DFT results

| crystal | symmetry | functional | calculated band gap [eV] |
|---|---|---|---|
| tetragonal Al4Zn3Y | P4/mmm, tetragonal | HSE06 hybrid DFT | 0.0 |
| orthorhombic Ga3Fe2Mn | Cmmm, orthorhombic | MS1 | 0.0 |